H4 Na2 O5 Zr3 (No. 160)
functional: DFT (r2SCAN)
high-frequency dielectric constant ε_∞: 4.41